Computed values

compound & case & theory & remark & result \\
\hline
monoclinic HfO$_2$ & complex formed by hafnium-site tantalum and hafnium-site yttrium (TaHf–YHf), charge -1, spin 1/2, about C1 symmetry, nucleus: O with 1 Ta at 2.03 Å and 2 Hf at 2.07 to 2.12 Å, 2.03 Å from the atom with the most spin & r2SCAN on HSE06 geometries & in a test radical the isotropic part was over 25% off the all-electron value & isotropic ¹⁷O hyperfine coupling a 0.06 MHz; axial ¹⁷O hyperfine coupling b (A∥ = a + 2b) -3.00 MHz \\
sapphire (Al$_2$O$_3$) & aluminum-site lithium (LiAl), charge -1, spin 1/2, about C1 symmetry, nucleus: O with 3 Al at 1.79 to 1.90 Å and 1 Li at 1.90 Å, 2.95 Å from the atom with the most spin & DD-PBE0 on HSE06 geometries & - & isotropic ¹⁷O hyperfine coupling a -2.80 MHz; axial ¹⁷O hyperfine coupling b (A∥ = a + 2b) -3.16 MHz; quadrupole coupling eQVzz/h of ¹⁷O 2.87 MHz; net spin on the atom (in its Voronoi cell) 0.016 electrons \\